DFT results

[r²SCAN] Rb2HOCl (010) surface [P21/m], 8.8 Å thin film: VBM depth below vacuum = 4.91 eV
[r2SCAN+rVV10] CdI2-type cobalt(II) bromide, freestanding sheet, 2L: VBM depth below vacuum = 6.64 eV
[r²SCAN] YAlN2 (010) surface [Pna21], 7.0 Å thin film: VBM depth below vacuum = 4.07 eV
[r2SCAN+rVV10] iron(II) selenate (FeSeO4) [Pmn21], (100) facet, 11.9 Å thin film (remark: not the ground state): VBM depth below vacuum = 5.69 eV
[GGA-PBEsol] rubidium oxide (Rb2O) [R-3m], (11-20) facet, 6.3 Å thin film (remark: doubtful: the cells may differ in a second way, such as a distortion that only some of them made, so their differences needn't come from the stated change): VBM depth below vacuum = 2.05 eV
[DFT-LDA] MoSSe [R3m], freestanding sheet, 4L (remark: doubtful): VBM depth below vacuum = 4.77 eV
[r2SCAN+D3(BJ)] silver gallium sulfide (AgGaS2) [Pmn21], (100) facet, 7.8 Å thin film: VBM depth below vacuum = 5.90 eV
[WC] K2NiF4-type Ba2ZrO4 (100) surface, 8.3 Å thin film: VBM depth below vacuum = 3.43 eV
[SCAN] MgHgZnS3 [Imm2], (010) surface, 8.0 Å film: VBM depth below vacuum = 6.02 eV
[HSE] InAlP2 [I-42d], (110) surface, 4.0 Å film: VBM depth below vacuum = 6.24 eV
[HSE] Tl2SeCl2Br4 (101) surface [I4/m], 11.6 Å thin film: VBM depth below vacuum = 7.14 eV
[GAM] Cs2SnBr4I2 [I4/mmm], (100) surface, 7.9 Å film: VBM depth below vacuum = 6.17 eV